DFT results

* ordered TiSiTe$_{0.5}$Se$_{0.5}$ in No. 99, in the unit cell of Zr$_2$Si$_2$TeSe: DFT-PBEsol (remark: doubtful: a control may not isolate what it is meant to, or may not be quite as described) mean density of states in a window of roughly ±0.2 eV centred on E$_F$ 0.247 states/eV per atom, Drude ħω_p (rms average over x, y and z) 2.411 eV, intraband plasma energy for polarisation parallel to the basal plane 2.924 eV, bare c-axis plasma frequency ω$_p$,c 0.586 eV, direction-averaged ρλ 41.80 10⁻¹⁶ Ω m², product of resistivity and electron mean free path in the ab plane 28.51 10⁻¹⁶ Ω m²
* MgLaCuZn in F-43m: hybrid DFT (HSE06) mean density of states in a window of roughly ±0.2 eV centred on E$_F$ 0.405 states/eV per atom, avg. Fermi velocity v$_F$ 4.934 10⁵ m/s
* TiIr$_2$ in No. 65: SG4 mean density of states in a window of roughly ±0.2 eV centred on E$_F$ 0.588 states/eV per atom
* VS$_2$ in No. 166, +0.8% isotropic strain within the (0001) plane: r²SCAN+D3(BJ) mean density of states in a window of roughly ±0.2 eV centred on E$_F$ 0.328 states/eV per atom, avg. Fermi velocity v$_F$ 2.816 10⁵ m/s, spin polarization P close to the Fermi level 12.14 %, maximum site-projected spin moment 0.952 μB, E$_{strained}$ − E$_{unstrained}$ 1.926 meV per atom, average of the two in-plane principal stresses (tension taken as positive) -1.387 GPa
* Hf$_3$S$_2$Se$_3$Te in No. 156: DFT (LDA) mean density of states in a window of roughly ±0.2 eV centred on E$_F$ 0.174 states/eV per atom
* GeSiCSn in No. 115: DFT (r2SCAN) mean density of states in a window of roughly ±0.2 eV centred on E$_F$ 0.186 states/eV per atom
* InGaNSb in No. 31: AM05 mean density of states in a window of roughly ±0.2 eV centred on E$_F$ 0.269 states/eV per atom
* ZrHfCN in No. 119: WC mean density of states in a window of roughly ±0.2 eV centred on E$_F$ 0.230 states/eV per atom